DFT results

Q: What does HSE06 hybrid DFT give for Co on Si's site in zinc-blende SiGe (F-43m) (an ordered alloy, charge -1, spin 1, about Cs symmetry, nucleus: Co with 4 Ge at 2.36 to 2.41 Å, part of the defect and with the most spin) (remark: transition-metal guests' couplings missed their lab check; the orbital term is left out, and may be large)?
A: The ⁵⁹Co isotropic hyperfine parameter a is -73.8 MHz and the axial part (A_∥ − A_iso)/2 of the ⁵⁹Co hyperfine coupling is -30.0 MHz.

Q: What does r²SCAN on HSE06 geometries give for Co_Al in alpha-aluminum oxide (R-3c, No. 167) (charge -2, spin 1, about C3 symmetry, nucleus: Co with 6 O at 2.04 to 2.18 Å, part of the defect and with the most spin) (remark: transition-metal guests' couplings missed their lab check; the orbital term is left out, and may be large; in a test radical the isotropic part was over 25% off the all-electron value)?
A: The ⁵⁹Co isotropic hyperfine parameter a is -163 MHz and the axial part (A_∥ − A_iso)/2 of the ⁵⁹Co hyperfine coupling is -3.03 MHz.

Q: What does PBEsol on HSE06 geometries give for Co_In in bixbyite indium(III) oxide (charge -1, spin 3/2, on the In site with 6 O at a mean 2.19 Å, about C2 symmetry, nucleus: Co with 6 O at 2.09 to 2.24 Å, part of the defect and with the most spin) (remark: transition-metal guests' couplings missed their lab check; the orbital term is left out, and may be large)?
A: The ⁵⁹Co isotropic hyperfine parameter a is -136 MHz and the axial part (A_∥ − A_iso)/2 of the ⁵⁹Co hyperfine coupling is -14.2 MHz.